Co [Fm-3m], Ru-O pair (Ru on Co's site and interstitial O), 108-site supercell by r²SCAN → Ru-O distance (in the most stable configuration found) 3.07 Å
the gas-phase protolysis Ru(CH2CHCH2)2(cod) + HCOOH → Ru(CH2CHCH2)(HCOO)(cod) + CH3CHCH2, cod: 1,5-cyclooctadiene by ωB97X-D3(BJ) → Ru-O distance (new bond in the first product) 2.17 Å, Ru-O Mayer bond order (new bond in the first product) 0.90, Hirshfeld charge on the Ru in the first product 0.46 e, H-C distance (new bond in the second product) 1.10 Å, H-C Mayer bond order (new bond in the second product) 0.96